Computed values

[r²SCAN+rVV10//rev-vdW-DF2] the reaction CH2CNHCH2* → CH2CNHCH* + H* on Ru(0001) (remark: not checked against measurements): surface reaction energy ΔE, each adsorbate in its own cell = -0.20 eV
[RPBE//rev-vdW-DF2] CH3N* → CH3* + N* on Al/Ni-terminated NiAl(110): forward activation barrier from the adsorbed reactant = 2.02 eV
[r²SCAN+rVV10//rev-vdW-DF2] PhEt adsorbed on Mo(110), PhEt: ethylbenzene (remark: the same calculation in rev-vdW-DF2 missed its lab check): energy of adsorption (negative = exothermic) = -2.95 eV, formation energy (reference species: CH4(g), H2(g)) = 5.63 eV
[RPBE + Boltzmann transport with electron-phonon scattering] CaGe in Cmcm, axes c < a < b (remark: the same calculation in r2SCAN missed its lab check): a-axis phonon-limited resistivity at 295 K = 34.9 μΩ-cm, electrical resistivity due to phonon scattering at 295 K, current along b = 68.0 μΩ-cm, phonon-limited electrical resistivity along c at 295 K = 24.1 μΩ-cm, phonon-limited electrical resistivity at 295 K from the direction-averaged conductivity = 35.4 μΩ-cm, electron mean free path at 295 K, ρλ/ρ_ph = 7.48 nm
[LAK on r²SCAN geometries] low-density amorphous structure of InGaZnO4 at 4.75 grams per cubic centimetre, Ga atom (bonded to 4 O; 3.59 Å from the defect) at an O vacancy holding two H (charge +2; as one H on metal and a hydroxyl; the missing O was bonded to 2 In, 1 Ga and 1 Zn; nearest metals Ga at 1.9 Å, In at 2.2 Å, In at 2.6 Å, Zn at 2.6 Å and Zn at 3.5 Å) (remark: such values missed their lab check; a learned potential made the glass; the sign means little, as η is near 1): NQCC C_Q for Ga-71 = -19.6 MHz
[scalar-relativistic Hartree-Fock] isolated neutral O–Ti diatomic system, lowest electronic state found, head-on collision, by centre-of-mass energy (remark: not checked against measurements): internuclear separation at closest approach for E = 1 eV = 1.305 Å, internuclear separation at closest approach for E = 3 eV = 1.248 Å, internuclear separation at closest approach for E = 10 eV = 1.119 Å, internuclear separation at closest approach for E = 30 eV = 0.944 Å, internuclear separation at closest approach for E = 100 eV = 0.737 Å, internuclear separation at closest approach for E = 300 eV = 0.558 Å
[ωB97M-V//ωB97X-D3(BJ)] gas-phase dissociative ionization e⁻ + MoCl2(NCMe) → MoCl2 + MeCN⁺ + 2 e⁻, NCMe: acetonitrile (remark: not checked against measurements; unsure, as CCSD(T) disagrees): minimum energy thermochemically required for the reaction at 0 K = 13.44 eV
[HSE06 on r²SCAN geometries] amorphous oxide with a metal composition of In:Ga:Zn = 2:1:2, O atom (bonded to 2 In, 1 Ga and 1 Zn at 1.85 to 2.31 Å), defect-free, quenched sample 2 (remark: such values missed their lab check; a learned potential made the glass): ¹⁷O quadrupolar coupling constant C_Q = 2.87 MHz
[GGA-PBEsol] face-centered cubic Ir, V_Ir-mediated Mn_Ir diffusion, path: the lowest for long-range travel (remark: a rival form or path lies close; this method missed its lab check): lowest eigenvalue of the saddle-point elastic dipole tensor relative to the orientation-averaged ground state (positive for lattice expansion) = -2.0 eV, intermediate principal value of the saddle-point elastic dipole tensor relative to the orientation-averaged ground state (positive = expansive) = 2.8 eV, ΔP_max, largest principal elastic dipole of the transition state after subtracting the orientation-averaged ground-state dipole (positive for dilatation of the crystal) = 14.5 eV
[r²SCAN+rVV10] isolated slab with 2 metal-atom layers built from bulk Fm-3m HfO2 in the (111) orientation, bare (remark: not checked against measurements; the k-mesh can miss a band edge): average ionization potential of the two surfaces = 7.26 eV, EA (average of both surfaces) = 2.21 eV, calculated energy gap (counting any surface states) = 5.05 eV
[r²SCAN + spin-orbit coupling + Boltzmann transport with a constant relaxation time] Zr3Te in I-4, tetragonal, r2SCAN structure (remark: the same calculation in r2SCAN missed its lab check on Hall coefficients for a constant mean free path): normal Hall coefficient at 295 K (low field along a, negative for n-type conduction) = -2.40 ×10⁻¹⁰ m³/C, R_H (ordinary, B → 0, B ∥ c, T = 295 K, negative if electron-like) = 10.4 ×10⁻¹⁰ m³/C, low-field ordinary Hall constant at 295 K, averaged over field directions (positive if hole-like) = 1.88 ×10⁻¹⁰ m³/C
[ωB97M-V//r²SCAN+rVV10] AlCl3 adsorbed on GaN(0001), with three F for every four top Ga atoms, coverage 0.95 per nm², intact (remark: not checked against measurements; partly dissociated, with a bond stretched by over 18%; the slab has an unscreened polarization field; counts from the monomer, though the vapour can be largely dimers; at best metastable, as a reacted form is lower in r2SCAN+rVV10; a bond of the surface opens): adsorption energy, defined as E(adsorbate/surface) − E(surface) − E(free adsorbate) = -3.68 eV
[r²SCAN] amorphous In-Zn mixed oxide with a molar In-to-Zn ratio of 1:3, Zn atom (bonded to 4 O; 3.82 Å from the defect) at an O vacancy (charge +2; the missing O was bonded to 1 In and 3 Zn; nearest metals In at 2.1 Å, Zn at 2.3 Å, Zn at 2.7 Å, Zn at 3.1 Å and Zn at 3.2 Å) (remark: not checked against measurements; a learned potential made the glass; without the cell's charged background, about 0.2 eV higher per unit of positive charge; with the core hole its sign may differ): Zn 1s binding energy shift in the initial-state approximation, relative to the Zn mean in the pristine film = 0.27 eV, initial-state Zn 1s core-level binding energy shift relative to the same atom in the defect-free structure = -0.08 eV
[r²SCAN + T-matrix and Boltzmann transport] zinc-blende AlP, C_Al center, charge +1, no free-carrier scattering, 1e20 defects/cm³ (remark: this method missed its lab check on dopants that give free carriers; the defect's scattering is probably a little low): k_L (T = 200 K) = 99.1 W/m-K, k_L (T = 400 K) = 48.7 W/m-K, k_L (T = 600 K) = 33.1 W/m-K
[unimolecular rate theory on ωB97M(2)//PBE0-D3(BJ)] gaseous CH2CHCHCCCH2, 10 Pa in 100 Pa of N2 (remark: the same calculation in ωB97M-V missed its lab check on main-group rates; faster routes may be missing): common logarithm of the upper bound to the total one-step unimolecular thermal decomposition rate in s⁻¹ at 100 °C = -34.7, common logarithm of the upper bound to the total one-step unimolecular thermal decomposition rate in s⁻¹ at 200 °C = -23.8, common logarithm of the upper bound to the total one-step unimolecular thermal decomposition rate in s⁻¹ at 300 °C = -16.6, common logarithm of the upper bound to the total one-step unimolecular thermal decomposition rate in s⁻¹ at 400 °C = -11.5, T at which k_uni,max = 0.01 s⁻¹ (upper bound, all one-step unimolecular decomposition channels) = 720 °C
[PBEsol ΔSCF on r²SCAN+rVV10 geometries] dried a-SiO2 slab with a free OH coverage of 1.4 nm⁻² and strained Si exposed at the surface, C atom (in C6H16HfN2; bonded to 3 H and C; one of 2 alike) of reacted Hf(NEtMe)4 (split into C6H16HfN2 (on O and Si) and 2 × C3H8N (on Si)), coverage 0.69 per nm² (remark: not checked against measurements; one small patch, and a learned potential made the glass; the surface is metastable, as it has a lower form; other products may be lower): C 1s CLS (ref.: C bonded to 3 H and 1 C in gaseous Hf(NMeEt)4) = -0.11 eV
[RPBE] the (42-61) twin boundary in WC-type WC (remark: not checked against measurements; a lower structure may exist; may not be converged): work of separation = 3.47 J m⁻²
[scalar-relativistic CCSD(T)] an isolated pair of neutral Sr and Mo atoms, lowest electronic state found, spin-unrestricted (remark: unlike r2SCAN's): excess of α over β electrons at an interatomic distance of 1 Å = 0.00, excess of α over β electrons at an interatomic distance of 1.4 Å = 2, excess of α over β electrons at an interatomic distance of 1.5 Å = 2, excess of α over β electrons at an interatomic distance of 1.6 Å = 2, excess of α over β electrons at an interatomic distance of 1.8 Å = 2, excess of α over β electrons at an interatomic distance of 2.6 Å = 6
[ωB97M-V/SMD//B3LYP-D4 with 12 explicit outer waters] WO2(OH)2(H2O)2 + C3H4O4 = WO2(C3H3O4)(OH)(H2O) + 2 H2O (aqueous), ligand, in any protonation state: malonate (remark: not checked against measurements, and ωB97M-V/SMD's mean absolute error on binding constants is 1.8 log units): log10 equilibrium constant (25 °C) = 1.0, standard-state reaction Gibbs free energy (25 °C) = -5.6 kJ mol⁻¹
[r²SCAN+rVV10 + spin-orbit coupling] single P atom adsorbed on a suspended 2H-MoSe2 monolayer (remark: the same atoms are lower as another defect; such values missed their lab check): transition level ε(0/+) measured from the VBM = 0.07 eV, transition level ε(0/+) measured down from the CBM = 1.39 eV, ε(+1/0) vs. vacuum = -5.41 eV, transition level ε(-/0) measured from the VBM = 1.33 eV, transition level ε(-/0) measured down from the CBM = 0.13 eV, ε(0/-1) vs. vacuum = -4.15 eV
[r²SCAN+rVV10] CHF3 on the Si(100)-(2×1):H surface, one H on every dimer atom, coverage 0.85 per nm², intact (remark: not checked against measurements): adsorption energy, defined as E(adsorbate/surface) − E(surface) − E(free adsorbate) = -0.20 eV
[r²SCAN] amorphous oxide with a metal composition of In:Ga:Zn = 1:4:1, O atom (neighbours Zn at 1.98 Å (which has 4 O), In at 2.08 Å (5 O), In at 2.14 Å (6 O); 3.71 Å from the defect) at an O vacancy holding one H (charge 0; as H on metal; the missing O was bonded to 3 Ga; nearest metals Ga at 1.8 Å, Ga at 2.0 Å, Ga at 2.3 Å, In at 2.9 Å and Zn at 3.1 Å) (remark: not checked against measurements; a learned potential made the glass; the structure isn't a minimum in HSE06; this form is never the stable one in HSE06): A_iso(¹⁷O) = -61.3 MHz, smallest-magnitude principal value of the ¹⁷O hyperfine tensor = -46.6 MHz, ¹⁷O hyperfine principal value (intermediate in magnitude) = -46.7 MHz, largest-magnitude principal value of the ¹⁷O hyperfine tensor = -90.7 MHz
[HSE06] rutile SnO2 in P42/mnm, In on Sn's site, in its lowest form at each charge (remark: not checked against measurements): lowest principal value of the elastic dipole tensor for q = -1, E_F = E_VBM (positive = expansive) = 4.0 eV, intermediate principal double-force moment of the defect (elastic dipole, positive = expansive), charge -1, Fermi level at the top of the valence band = 7.1 eV, largest principal value of the elastic dipole tensor in charge state -1 with the Fermi level at the VBM (positive for lattice expansion) = 8.2 eV
[RPBE ΔSCF on r²SCAN+rVV10 geometries] pristine TiN (100) facet, C atom (bonded to H, 2 C and Ru, and to Ti of the surface) of intact adsorbed (benzene)(1,3-cyclohexadiene)ruthenium, coverage 0.86 per nm² (remark: not checked against measurements; partly dissociated, with a bond stretched by over 18%): core-level C 1s binding-energy shift (relative to C bonded to H, 2 C and Ru in gaseous Ru(C6H6)(chd), 1.42, 1.43 and 2.13 Å from its heavy neighbours, after adding the adsorbate-free surface's work function) = -2.08 eV